Zr5TaSi4 [P4/m]
functional: PET-OMAD-S (machine-learned potential)
shear modulus (Hill average): 77.51 GPa
Young's modulus (Hill average): 194.3 GPa
elastic constant C11: 245.2 GPa
elastic constant C12: 80.17 GPa
elastic constant C13: 91.05 GPa
elastic constant C33: 177.8 GPa

S10SnTi4 [C2/m], +1.2% isotropic strain within the (001) plane
functional: HSE06+D3
longest distance from Ti to its first shell of neighbours: 2.518 Å
strain normal to the (001) plane: -0.753 %